Relaxed structures from a DFT study of Ge at the Σ3 (110) twist grain boundary in bcc Mo

They can include metastable forms and reference structures, such as a clean host or a free molecule. Learned potentials proposed many of the starting structures, and made any amorphous part.

A periodic cell (GeMo155), relaxed in r2SCAN with the first 24 atoms held:
156
Lattice="7.7178 5.4573 0 -7.7178 5.4573 0 -1.2939 -1.0299 29.1011" pbc="T T T"
Mo -3.859 4.106 0.008
Mo 3.859 4.106 0.008
Mo -3.859 6.834 0.008
Mo 3.859 6.834 0.008
Mo -1.278 2.285 0.075
Mo 1.276 3.164 0.08
Mo -1.278 5.014 0.075
Mo 6.44 5.014 0.075
Mo -6.442 5.892 0.08
Mo 1.276 5.893 0.08
Mo -1.278 7.742 0.075
Mo 1.276 8.621 0.08
Mo -3.873 1.317 26.81
Mo 1.288 2.204 26.816
Mo -3.873 4.046 26.81
Mo 3.845 4.046 26.81
Mo -6.43 4.932 26.816
Mo 1.288 4.933 26.816
Mo -3.873 6.774 26.81
Mo 1.288 7.661 26.816
Mo -1.293 0.379 26.88
Mo -1.293 3.108 26.88
Mo -1.293 5.836 26.88
Mo -1.293 8.565 26.88
Mo -0.001 1.359 2.287
Mo 2.575 2.272 2.274
Mo -2.574 3.177 2.273
Mo 0 4.086 2.286
Mo -5.144 5.001 2.274
Mo 2.574 5.001 2.275
Mo -2.574 5.905 2.274
Mo 5.144 5.905 2.273
Mo 0 6.815 2.287
Mo 2.574 7.73 2.274
Mo -2.574 8.634 2.274
Mo 0 9.543 2.287
Mo -1.288 2.267 4.503
Mo 1.288 3.172 4.503
Mo -3.859 4.085 4.497
Mo 3.859 4.085 4.497
Mo -1.288 4.996 4.503
Mo 6.429 4.996 4.503
Mo -6.431 5.9 4.502
Mo 1.287 5.9 4.503
Mo -3.859 6.813 4.497
Mo 3.859 6.814 4.498
Mo -1.288 7.725 4.504
Mo 1.287 8.629 4.503
Mo -0.001 1.351 6.731
Mo 2.575 2.261 6.732
Mo -2.576 3.172 6.733
Mo -0.001 4.08 6.734
Mo -5.143 4.989 6.734
Mo 2.575 4.991 6.734
Mo -2.576 5.9 6.733
Mo 5.142 5.9 6.732
Mo 0 6.808 6.733
Mo 2.575 7.718 6.733
Mo -2.576 8.629 6.733
Mo 0 9.537 6.732
Mo -1.289 2.263 8.964
Mo 1.286 3.165 8.959
Mo -3.859 4.078 8.969
Mo 3.855 4.074 8.967
Mo -1.289 4.989 8.967
Mo 6.43 4.991 8.959
Mo -6.43 5.896 8.961
Mo 1.285 5.892 8.965
Mo -3.858 6.803 8.972
Mo 3.857 6.806 8.967
Mo -1.29 7.716 8.962
Mo 1.286 8.62 8.963
Mo 0.003 1.342 11.174
Mo 2.575 2.253 11.202
Mo -2.577 3.164 11.198
Mo -0.009 4.071 11.189
Mo -5.141 4.984 11.191
Mo 2.569 4.987 11.19
Mo -2.571 5.891 11.198
Mo 5.142 5.888 11.183
Mo -0.01 6.794 11.187
Mo 2.575 7.719 11.191
Mo -2.576 8.622 11.184
Mo 0 9.529 11.171
Mo -1.267 2.253 13.367
Mo 1.271 3.15 13.394
Mo 3.861 4.069 13.447
Mo -1.303 4.997 13.447
Mo 6.442 5 13.381
Mo -6.439 5.868 13.379
Mo 1.272 5.877 13.376
Mo 3.859 6.795 13.45
Mo -1.274 7.744 13.376
Mo 1.277 8.601 13.382
Mo -3.864 4.059 13.463
Mo -3.864 6.808 13.455
Mo -0.006 1.322 15.676
Mo -5.113 3.144 15.747
Mo 2.59 3.134 15.75
Mo 0.017 4.054 15.675
Mo 5.139 4.974 15.74
Mo 2.581 5.861 15.74
Mo 0.004 6.787 15.691
Mo -2.571 7.71 15.744
Mo 0.001 9.51 15.668
Mo -2.582 2.229 15.751
Ge -2.618 4.972 15.798
Mo -5.165 5.873 15.752
Mo -1.282 0.401 17.938
Mo 1.284 2.233 17.942
Mo -1.29 3.152 17.913
Mo 3.86 4.052 17.947
Mo -6.438 4.965 17.94
Mo 1.294 4.958 17.943
Mo -3.837 6.752 17.918
Mo 3.864 6.765 17.947
Mo 1.286 7.693 17.939
Mo -1.284 8.6 17.937
Mo -3.874 4.033 17.989
Mo -1.263 5.868 17.966
Mo -0.007 1.326 20.144
Mo 2.581 3.117 20.148
Mo -2.568 2.223 20.167
Mo -5.15 3.129 20.165
Mo 0.004 4.04 20.162
Mo -2.565 4.955 20.172
Mo 5.149 4.956 20.161
Mo -5.151 5.864 20.169
Mo 2.568 5.86 20.162
Mo 0.003 6.776 20.159
Mo -2.571 7.686 20.161
Mo 0.001 9.499 20.158
Mo -1.287 0.398 22.399
Mo -3.859 1.314 22.39
Mo 1.28 2.217 22.394
Mo -1.287 3.129 22.4
Mo -3.859 4.041 22.394
Mo 3.857 4.042 22.392
Mo -6.434 4.947 22.384
Mo 1.281 4.943 22.385
Mo -1.289 5.857 22.4
Mo -3.859 6.77 22.394
Mo 1.281 7.672 22.399
Mo -1.287 8.585 22.397
Mo -0.005 1.307 24.614
Mo -2.574 2.211 24.617
Mo -5.151 3.127 24.603
Mo 2.568 3.128 24.603
Mo -7.725 4.039 24.622
Mo -0.005 4.038 24.618
Mo -2.574 4.941 24.615
Mo 5.144 4.941 24.614
Mo -5.151 5.855 24.607
Mo 2.569 5.852 24.611
Mo -0.005 6.765 24.615
Mo -2.576 7.669 24.617

A periodic cell (GeMo155), relaxed in r2SCAN with the first 24 atoms held:
156
Lattice="7.7178 5.4573 0 -7.7178 5.4573 0 -1.2939 -1.0299 29.1011" pbc="T T T"
Mo -3.859 4.106 0.008
Mo 3.859 4.106 0.008
Mo -3.859 6.834 0.008
Mo 3.859 6.834 0.008
Mo -1.278 2.285 0.075
Mo 1.276 3.164 0.08
Mo -1.278 5.014 0.075
Mo 6.44 5.014 0.075
Mo -6.442 5.892 0.08
Mo 1.276 5.893 0.08
Mo -1.278 7.742 0.075
Mo 1.276 8.621 0.08
Mo -3.873 1.317 26.81
Mo 1.288 2.204 26.816
Mo -3.873 4.046 26.81
Mo 3.845 4.046 26.81
Mo -6.43 4.932 26.816
Mo 1.288 4.933 26.816
Mo -3.873 6.774 26.81
Mo 1.288 7.661 26.816
Mo -1.293 0.379 26.88
Mo -1.293 3.108 26.88
Mo -1.293 5.836 26.88
Mo -1.293 8.565 26.88
Mo 0.002 1.358 2.286
Mo 2.577 2.273 2.276
Mo -2.571 3.176 2.272
Mo 0.001 4.087 2.289
Mo -5.14 5.001 2.273
Mo 2.576 5.001 2.272
Mo -2.571 5.905 2.276
Mo 5.146 5.906 2.276
Mo 0.003 6.817 2.285
Mo 2.577 7.73 2.277
Mo -2.572 8.634 2.274
Mo 0.002 9.545 2.289
Mo -1.284 2.268 4.506
Mo 1.291 3.173 4.502
Mo -3.854 4.086 4.5
Mo 3.864 4.086 4.5
Mo -1.283 5.001 4.5
Mo 6.434 4.997 4.504
Mo -6.426 5.902 4.505
Mo 1.291 5.901 4.505
Mo -3.856 6.814 4.497
Mo 3.861 6.812 4.493
Mo -1.284 7.725 4.505
Mo 1.291 8.63 4.503
Mo 0.006 1.353 6.732
Mo 2.582 2.262 6.734
Mo -2.57 3.173 6.725
Mo 0.006 4.08 6.738
Mo -5.139 4.991 6.733
Mo 2.582 4.991 6.735
Mo -2.57 5.902 6.74
Mo 5.15 5.899 6.741
Mo 0.005 6.81 6.735
Mo 2.582 7.721 6.737
Mo -2.571 8.629 6.732
Mo 0.006 9.538 6.734
Mo -1.287 2.264 8.96
Mo 1.294 3.171 8.957
Mo -3.849 4.075 8.968
Mo 3.859 4.068 8.982
Mo -1.285 4.99 8.964
Mo 6.432 4.987 8.956
Mo -6.421 5.896 8.952
Mo 1.295 5.896 8.964
Mo -3.849 6.811 8.963
Mo 3.866 6.808 8.968
Mo -1.273 7.733 8.978
Mo 1.293 8.623 8.963
Mo -0.011 1.362 11.14
Mo 2.572 2.24 11.219
Mo -2.567 3.159 11.191
Mo 0.01 4.085 11.181
Mo -5.116 4.981 11.164
Mo 2.581 4.99 11.193
Mo -2.557 5.893 11.189
Mo 5.143 5.886 11.194
Mo 0.006 6.8 11.181
Mo 2.58 7.708 11.196
Mo -2.568 8.619 11.187
Mo 0.027 9.556 11.211
Ge -6.471 5.878 13.326
Mo -1.25 2.258 13.381
Mo 1.282 3.157 13.379
Mo -3.848 4.062 13.441
Mo -1.27 4.995 13.391
Mo 6.421 4.985 13.377
Mo 1.284 5.871 13.391
Mo -1.262 7.724 13.381
Mo 1.292 8.598 13.389
Mo 3.857 4.07 13.456
Mo -3.839 6.793 13.456
Mo 3.864 6.795 13.463
Mo -0.008 1.325 15.667
Mo -2.584 2.233 15.747
Mo -0.004 4.05 15.681
Mo 5.134 4.965 15.747
Mo -5.168 5.846 15.684
Mo -0.001 6.773 15.684
Mo -2.591 7.682 15.734
Mo -0.013 9.494 15.679
Mo -5.137 3.1 15.754
Mo 2.587 3.134 15.765
Mo -2.59 4.958 15.754
Mo 2.578 5.844 15.753
Mo -1.285 0.403 17.94
Mo 1.279 2.224 17.932
Mo -1.286 3.122 17.939
Mo -3.872 4.048 17.94
Mo -6.432 4.952 17.93
Mo 1.279 4.956 17.948
Mo -1.293 5.855 17.941
Mo -3.87 6.771 17.939
Mo 1.278 7.679 17.946
Mo -1.286 8.589 17.928
Mo 3.861 4.043 17.953
Mo 3.858 6.77 17.957
Mo -0.005 1.308 20.154
Mo -2.576 2.225 20.161
Mo -5.152 3.128 20.163
Mo 2.566 3.124 20.161
Mo -0.006 4.039 20.157
Mo 5.145 4.948 20.162
Mo -2.576 4.952 20.16
Mo -5.153 5.855 20.159
Mo 2.567 5.853 20.165
Mo -0.009 6.77 20.157
Mo -2.576 7.678 20.165
Mo -0.005 9.499 20.153
Mo -1.291 0.397 22.398
Mo -3.862 1.311 22.393
Mo 1.277 2.213 22.391
Mo -1.291 3.125 22.399
Mo -3.864 4.04 22.393
Mo 3.854 4.039 22.395
Mo -6.44 4.942 22.392
Mo 1.278 4.942 22.392
Mo -1.291 5.853 22.399
Mo -3.863 6.768 22.391
Mo 1.277 7.671 22.392
Mo -1.292 8.582 22.4
Mo -0.008 1.307 24.617
Mo -2.577 2.21 24.615
Mo -5.152 3.125 24.606
Mo 2.565 3.125 24.606
Mo -7.726 4.035 24.616
Mo -0.008 4.034 24.616
Mo -2.577 4.938 24.616
Mo 5.141 4.939 24.617
Mo -5.153 5.854 24.606
Mo 2.565 5.854 24.606
Mo -0.008 6.763 24.617
Mo -2.577 7.667 24.616

A periodic cell (GeMo155), relaxed in r2SCAN with the first 24 atoms held:
156
Lattice="7.7178 5.4573 0 -7.7178 5.4573 0 -1.2939 -1.0299 29.1011" pbc="T T T"
Mo -3.859 4.106 0.008
Mo 3.859 4.106 0.008
Mo -3.859 6.834 0.008
Mo 3.859 6.834 0.008
Mo -1.278 2.285 0.075
Mo 1.276 3.164 0.08
Mo -1.278 5.014 0.075
Mo 6.44 5.014 0.075
Mo -6.442 5.892 0.08
Mo 1.276 5.893 0.08
Mo -1.278 7.742 0.075
Mo 1.276 8.621 0.08
Mo -3.873 1.317 26.81
Mo 1.288 2.204 26.816
Mo -3.873 4.046 26.81
Mo 3.845 4.046 26.81
Mo -6.43 4.932 26.816
Mo 1.288 4.933 26.816
Mo -3.873 6.774 26.81
Mo 1.288 7.661 26.816
Mo -1.293 0.379 26.88
Mo -1.293 3.108 26.88
Mo -1.293 5.836 26.88
Mo -1.293 8.565 26.88
Mo 0 1.363 2.287
Mo 2.575 2.278 2.273
Mo -2.574 3.183 2.274
Mo 0 4.092 2.287
Mo -5.143 5.006 2.274
Mo 2.575 5.007 2.273
Mo -2.573 5.911 2.274
Mo 5.145 5.911 2.275
Mo 0 6.821 2.287
Mo 2.574 7.736 2.274
Mo -2.574 8.64 2.274
Mo 0 9.55 2.287
Mo -1.288 2.28 4.504
Mo 1.288 3.184 4.502
Mo -3.859 4.096 4.497
Mo 3.859 4.095 4.498
Mo -1.287 5.008 4.504
Mo 6.431 5.008 4.504
Mo -6.43 5.913 4.502
Mo 1.288 5.912 4.502
Mo -3.859 6.824 4.497
Mo 3.859 6.823 4.497
Mo -1.288 7.737 4.504
Mo 1.288 8.64 4.503
Mo -0.001 1.37 6.734
Mo 2.575 2.277 6.735
Mo -2.575 3.188 6.732
Mo 0 4.098 6.732
Mo -5.143 5.007 6.735
Mo 2.574 5.007 6.734
Mo -2.576 5.917 6.733
Mo 5.141 5.916 6.733
Mo -0.002 6.827 6.733
Mo 2.575 7.735 6.734
Mo -2.576 8.646 6.732
Mo -0.001 9.557 6.733
Mo -1.288 2.283 8.96
Mo 1.286 3.185 8.964
Mo -3.861 4.102 8.972
Mo 3.858 4.099 8.967
Mo -1.291 5.009 8.962
Mo 6.43 5.013 8.965
Mo -6.431 5.916 8.965
Mo 1.286 5.915 8.96
Mo -3.861 6.827 8.97
Mo 3.861 6.831 8.968
Mo -1.288 7.743 8.964
Mo 1.287 8.646 8.961
Mo 0.005 1.377 11.192
Mo 2.573 2.281 11.198
Mo -2.58 3.193 11.204
Mo -0.005 4.107 11.176
Mo -5.151 5.01 11.196
Mo 2.573 5.014 11.184
Mo -2.58 5.918 11.192
Mo 5.146 5.915 11.19
Mo -0.003 6.833 11.171
Mo 2.575 7.738 11.185
Mo -2.578 8.641 11.191
Mo 0.006 9.568 11.186
Mo -1.272 2.303 13.392
Mo 1.27 3.192 13.376
Mo 3.858 4.088 13.449
Mo -1.277 5.039 13.378
Mo 6.445 5.03 13.373
Mo -6.421 5.906 13.444
Mo 1.274 5.906 13.387
Mo 3.856 6.813 13.447
Mo -1.278 7.765 13.379
Mo 1.271 8.615 13.374
Mo -3.862 4.082 13.467
Mo -3.854 6.819 13.461
Mo -0.023 1.31 15.679
Mo -2.594 2.198 15.745
Mo -5.154 3.08 15.746
Mo 0 4.04 15.682
Mo -2.558 4.919 15.749
Mo 5.133 4.93 15.735
Mo 2.573 5.813 15.745
Mo -0.005 6.766 15.671
Mo -2.604 7.651 15.742
Mo -0.003 9.494 15.689
Mo 2.577 3.099 15.756
Ge -5.103 5.816 15.787
Mo -1.3 0.382 17.945
Mo 1.284 2.189 17.915
Mo -1.292 3.107 17.944
Mo -3.883 4.042 17.92
Mo 3.85 4.028 17.948
Mo 1.276 4.937 17.938
Mo -1.285 5.834 17.942
Mo 3.854 6.742 17.947
Mo 1.279 7.655 17.936
Mo -1.291 8.563 17.941
Mo -6.458 4.93 17.964
Mo -3.848 6.76 17.986
Mo -2.587 2.22 20.15
Mo -0.002 4.013 20.145
Mo -0.013 1.298 20.163
Mo -5.152 3.109 20.161
Mo 2.562 3.114 20.167
Mo -2.573 4.931 20.169
Mo 5.144 4.934 20.163
Mo -5.157 5.84 20.17
Mo 2.563 5.839 20.161
Mo -0.01 6.753 20.158
Mo -2.572 7.666 20.165
Mo -0.011 9.477 20.156
Mo -1.293 0.387 22.392
Mo -3.865 1.299 22.392
Mo 1.275 2.203 22.394
Mo -1.292 3.114 22.4
Mo -3.867 4.027 22.393
Mo 3.852 4.026 22.39
Mo -6.441 4.931 22.393
Mo 1.274 4.931 22.393
Mo -1.296 5.842 22.391
Mo -3.866 6.757 22.394
Mo 1.275 7.661 22.39
Mo -1.293 8.574 22.407
Mo -0.009 1.301 24.618
Mo -2.578 2.203 24.614
Mo -5.153 3.119 24.606
Mo 2.564 3.12 24.607
Mo -7.728 4.03 24.615
Mo -0.011 4.03 24.615
Mo -2.577 4.933 24.617
Mo 5.138 4.935 24.622
Mo -5.153 5.848 24.604
Mo 2.564 5.848 24.603
Mo -0.007 6.757 24.622
Mo -2.576 7.662 24.614

A periodic cell (GeMo155), relaxed in r2SCAN with the first 24 atoms held:
156
Lattice="7.7178 5.4573 0 -7.7178 5.4573 0 -1.2939 -1.0299 29.1011" pbc="T T T"
Mo -3.859 4.106 0.008
Mo 3.859 4.106 0.008
Mo -3.859 6.834 0.008
Mo 3.859 6.834 0.008
Mo -1.278 2.285 0.075
Mo 1.276 3.164 0.08
Mo -1.278 5.014 0.075
Mo 6.44 5.014 0.075
Mo -6.442 5.892 0.08
Mo 1.276 5.893 0.08
Mo -1.278 7.742 0.075
Mo 1.276 8.621 0.08
Mo -3.873 1.317 26.81
Mo 1.288 2.204 26.816
Mo -3.873 4.046 26.81
Mo 3.845 4.046 26.81
Mo -6.43 4.932 26.816
Mo 1.288 4.933 26.816
Mo -3.873 6.774 26.81
Mo 1.288 7.661 26.816
Mo -1.293 0.379 26.88
Mo -1.293 3.108 26.88
Mo -1.293 5.836 26.88
Mo -1.293 8.565 26.88
Mo 0 1.363 2.29
Mo 2.574 2.278 2.272
Mo -2.575 3.182 2.276
Mo 0 4.091 2.286
Mo -5.144 5.007 2.276
Mo 2.574 5.006 2.276
Mo -2.574 5.911 2.273
Mo 5.144 5.911 2.272
Mo -0.001 6.82 2.289
Mo 2.574 7.735 2.275
Mo -2.575 8.64 2.276
Mo -0.001 9.547 2.285
Mo -1.289 2.278 4.503
Mo 1.287 3.183 4.505
Mo -3.86 4.095 4.498
Mo 3.859 4.097 4.493
Mo -1.29 5.007 4.506
Mo 6.428 5.007 4.506
Mo -6.433 5.908 4.498
Mo 1.286 5.911 4.503
Mo -3.862 6.823 4.5
Mo 3.857 6.823 4.5
Mo -1.289 7.736 4.504
Mo 1.286 8.64 4.505
Mo -0.002 1.37 6.737
Mo 2.573 2.276 6.726
Mo -2.579 3.187 6.732
Mo -0.003 4.097 6.732
Mo -5.145 5.004 6.742
Mo 2.57 5.007 6.742
Mo -2.576 5.915 6.732
Mo 5.139 5.916 6.733
Mo -0.003 6.826 6.734
Mo 2.573 7.735 6.734
Mo -2.579 8.643 6.736
Mo -0.002 9.554 6.735
Mo -1.292 2.278 8.958
Mo 1.288 3.185 8.961
Mo -3.866 4.095 8.962
Mo 3.854 4.097 8.968
Mo -1.295 5.009 8.954
Mo 6.425 5.009 8.964
Mo -6.432 5.916 8.963
Mo 1.287 5.917 8.956
Mo -3.866 6.831 8.968
Mo 3.861 6.837 8.98
Mo -1.292 7.74 8.964
Mo 1.275 8.63 8.976
Mo 0.012 4.088 11.143
Mo -0.007 1.364 11.181
Mo 2.571 2.285 11.191
Mo -2.571 3.203 11.217
Mo -5.158 5.009 11.187
Mo 2.576 5.015 11.191
Mo -2.598 5.92 11.166
Mo 5.138 5.913 11.192
Mo -0.024 6.807 11.209
Mo 2.569 7.74 11.186
Mo -2.577 8.652 11.195
Mo -0.004 9.564 11.18
Ge -1.246 5.036 13.342
Mo -1.278 2.297 13.375
Mo 1.258 3.19 13.386
Mo 6.437 5.041 13.387
Mo -6.443 5.912 13.394
Mo 1.299 5.92 13.379
Mo -3.86 6.813 13.443
Mo -1.29 7.771 13.386
Mo 1.265 8.642 13.384
Mo -3.879 4.084 13.452
Mo 3.856 4.085 13.461
Mo 3.861 6.808 13.451
Mo -0.002 1.308 15.683
Mo -5.136 3.1 15.738
Mo 0.003 4.035 15.669
Mo -2.563 4.944 15.687
Mo 5.132 4.943 15.745
Mo 2.578 5.821 15.75
Mo -0.004 6.772 15.667
Mo -0.005 9.499 15.684
Mo -2.59 2.202 15.753
Mo 2.576 3.095 15.754
Mo -5.136 5.83 15.758
Mo -2.59 7.692 15.755
Mo -1.289 0.382 17.947
Mo 1.276 2.215 17.939
Mo -1.288 3.114 17.933
Mo -3.855 4.02 17.937
Mo -6.434 4.94 17.941
Mo 1.275 4.936 17.938
Mo -1.295 5.843 17.934
Mo -3.854 6.744 17.943
Mo 1.276 7.662 17.926
Mo -1.287 8.573 17.945
Mo 3.853 4.022 17.957
Mo 3.851 6.748 17.951
Mo -0.006 1.298 20.157
Mo -2.575 2.212 20.16
Mo -5.151 3.114 20.165
Mo 2.568 3.111 20.161
Mo -0.007 4.028 20.155
Mo -2.574 4.938 20.16
Mo 5.142 4.94 20.166
Mo -5.151 5.84 20.16
Mo 2.564 5.846 20.162
Mo -0.007 6.752 20.153
Mo -2.575 7.666 20.164
Mo -0.004 9.48 20.157
Mo -1.291 0.388 22.398
Mo -3.863 1.301 22.395
Mo 1.277 2.205 22.392
Mo -1.291 3.117 22.398
Mo -3.863 4.029 22.391
Mo 3.854 4.029 22.393
Mo -6.439 4.935 22.392
Mo 1.278 4.933 22.392
Mo -1.291 5.845 22.399
Mo -3.862 6.757 22.393
Mo 1.278 7.662 22.392
Mo -1.29 8.574 22.398
Mo -0.007 1.303 24.616
Mo -2.576 2.205 24.617
Mo -5.153 3.121 24.604
Mo 2.566 3.121 24.605
Mo -7.726 4.031 24.617
Mo -0.007 4.031 24.617
Mo -2.576 4.934 24.616
Mo 5.142 4.934 24.616
Mo -5.153 5.849 24.605
Mo 2.566 5.849 24.605
Mo -0.008 6.759 24.617
Mo -2.577 7.663 24.616

A periodic cell (GeMo155), relaxed in r2SCAN with the first 24 atoms held:
156
Lattice="7.7178 5.4573 0 -7.7178 5.4573 0 -1.2939 -1.0299 29.1011" pbc="T T T"
Mo -3.859 4.106 0.008
Mo 3.859 4.106 0.008
Mo -3.859 6.834 0.008
Mo 3.859 6.834 0.008
Mo -1.278 2.285 0.075
Mo 1.276 3.164 0.08
Mo -1.278 5.014 0.075
Mo 6.44 5.014 0.075
Mo -6.442 5.892 0.08
Mo 1.276 5.893 0.08
Mo -1.278 7.742 0.075
Mo 1.276 8.621 0.08
Mo -3.873 1.317 26.81
Mo 1.288 2.204 26.816
Mo -3.873 4.046 26.81
Mo 3.845 4.046 26.81
Mo -6.43 4.932 26.816
Mo 1.288 4.933 26.816
Mo -3.873 6.774 26.81
Mo 1.288 7.661 26.816
Mo -1.293 0.379 26.88
Mo -1.293 3.108 26.88
Mo -1.293 5.836 26.88
Mo -1.293 8.565 26.88
Mo -0.002 1.371 2.288
Mo 2.572 2.286 2.273
Mo -2.576 3.19 2.276
Mo -0.002 4.099 2.286
Mo -5.145 5.014 2.275
Mo 2.572 5.014 2.275
Mo -2.576 5.918 2.274
Mo 5.141 5.918 2.273
Mo -0.002 6.828 2.288
Mo 2.573 7.744 2.272
Mo -2.576 8.648 2.276
Mo -0.002 9.556 2.287
Mo -1.294 2.291 4.5
Mo 1.282 3.198 4.504
Mo -3.864 4.109 4.498
Mo 3.854 4.109 4.497
Mo -1.292 5.022 4.505
Mo 6.426 5.023 4.505
Mo -6.435 5.926 4.502
Mo 1.284 5.928 4.499
Mo -3.864 6.838 4.499
Mo 3.854 6.838 4.499
Mo -1.293 7.75 4.503
Mo 1.282 8.654 4.504
Mo -0.008 1.391 6.739
Mo 2.567 2.297 6.734
Mo -2.583 3.211 6.734
Mo -0.009 4.118 6.725
Mo -5.151 5.027 6.734
Mo 2.566 5.026 6.737
Mo -2.584 5.939 6.732
Mo 5.134 5.937 6.733
Mo -0.01 6.846 6.738
Mo 2.566 7.757 6.736
Mo -2.583 8.668 6.73
Mo -0.008 9.576 6.733
Mo -1.298 2.31 8.963
Mo 1.273 3.218 8.961
Mo -3.869 4.126 8.966
Mo 3.844 4.126 8.965
Mo -1.3 5.037 8.964
Mo 6.414 5.032 8.97
Mo -6.443 5.941 8.956
Mo 1.274 5.943 8.96
Mo -3.872 6.856 8.958
Mo 3.847 6.855 8.965
Mo -1.296 7.771 8.958
Mo 1.282 8.68 8.97
Mo -0.02 1.411 11.172
Mo 2.549 2.316 11.176
Mo -2.594 3.215 11.192
Mo -0.017 4.139 11.179
Mo -5.151 5.058 11.204
Mo 2.562 5.052 11.19
Mo -2.582 5.954 11.173
Mo 5.13 5.953 11.186
Mo -0.01 6.867 11.173
Mo 2.556 7.768 11.19
Mo -2.595 8.67 11.198
Mo -0.012 9.597 11.175
Mo -1.29 2.341 13.384
Mo 1.262 3.234 13.389
Mo -3.871 4.095 13.448
Mo 3.84 4.12 13.439
Mo -1.315 5.088 13.393
Mo 6.429 5.087 13.377
Mo -6.463 5.946 13.382
Mo 1.259 5.954 13.394
Ge -3.878 6.836 13.449
Mo 3.845 6.834 13.447
Mo -1.282 7.817 13.372
Mo 1.261 8.671 13.392
Mo -0.018 1.293 15.686
Mo -2.59 2.169 15.739
Mo 2.565 3.038 15.728
Mo -0.011 4.019 15.694
Mo 5.123 4.895 15.733
Mo -5.134 5.79 15.728
Mo 2.565 5.787 15.749
Mo -0.008 6.742 15.693
Mo -2.591 7.612 15.723
Mo -0.011 9.477 15.686
Mo -5.149 3.056 15.753
Mo -2.586 4.887 15.751
Mo -1.294 0.357 17.94
Mo 1.276 2.177 17.936
Mo -1.296 3.087 17.941
Mo 3.853 3.986 17.941
Mo -6.443 4.911 17.937
Mo 1.281 4.902 17.935
Mo -1.294 5.816 17.946
Mo 1.272 7.636 17.943
Mo -1.294 8.543 17.934
Mo -3.871 3.992 17.951
Mo -3.864 6.718 17.961
Mo 3.851 6.718 17.951
Mo -0.01 1.271 20.153
Mo -2.579 2.187 20.164
Mo -5.157 3.091 20.162
Mo 2.562 3.09 20.163
Mo -0.009 4.003 20.157
Mo -2.578 4.914 20.169
Mo 5.14 4.912 20.162
Mo -5.152 5.821 20.16
Mo 2.565 5.817 20.161
Mo -0.011 6.734 20.154
Mo -2.579 7.644 20.164
Mo -0.01 9.462 20.166
Mo -1.295 0.375 22.401
Mo -3.865 1.285 22.391
Mo 1.276 2.188 22.393
Mo -1.292 3.1 22.398
Mo -3.866 4.014 22.394
Mo 3.852 4.015 22.393
Mo -6.444 4.918 22.391
Mo 1.275 4.919 22.393
Mo -1.294 5.831 22.399
Mo -3.865 6.743 22.394
Mo 1.276 7.643 22.395
Mo -1.292 8.559 22.396
Mo -0.009 1.294 24.617
Mo -2.578 2.198 24.618
Mo -5.154 3.112 24.605
Mo 2.563 3.112 24.605
Mo -7.727 4.024 24.617
Mo -0.009 4.023 24.616
Mo -2.577 4.925 24.617
Mo 5.14 4.926 24.616
Mo -5.153 5.841 24.607
Mo 2.565 5.84 24.607
Mo -0.009 6.752 24.617
Mo -2.577 7.655 24.617
